1. Mo3WO12 [P4, tetragonal]: DFT-PBEsol volume 13 Å³ per atom
2. LiAgSe [Cmme]: DFT-PBEsol speed of sound (shear waves, polycrystal) 1.127 km s⁻¹, θD from elastic constants 137.7 K
3. VSn2S3Se3 [R3, rhombohedral], biaxial ε∥ = +2.4%, (0001) plane: rev-vdW-DF2 lowest q = 0 optical phonon frequency ν_opt (minus sign if imaginary) 50.82 cm^-1
4. VCu3 [Fm-3m, cubic]: DFT-r2SCAN lattice parameter a 5.753 Å, mass per unit volume 8.429 g/cc, mean nearest-neighbour (NN) spacing 2.491 Å
5. WVTe4 [P-6m2, hexagonal]: optB86b-vdW net magnetization 0.1 μ_B/atom
6. Li3Sn [Fm-3m], at 3 GPa: DFT (LDA) lowest q = 0 optical phonon frequency ν_opt (minus sign if imaginary) 248.7 cm^-1
7. K3Cu3As2 [R-3m, rhombohedral]: PBEsol+D3 E_f -0.3 eV atom⁻¹
8. Pt5Pb3 [Cmmm, orthorhombic], lattice fixed to that of Rh5Pb3: DFT-PBEsol DOS within ~0.2 eV of EF 0.640 states/eV per atom
9. LaNiCu2 [R-3m, rhombohedral]: mBEEF E_f -0.2 eV atom⁻¹
10. Pt5Tl [Cmmm]: PET-OMAD-S (machine-learned potential) volume 16 Å³ per atom
11. Ta5Ru [C2/m]: DFT-HSE06 θD from elastic constants 309.1 K
12. MgZnCd2Te4 [Cm]: DFT-r2SCAN volume 33 Å³ per atom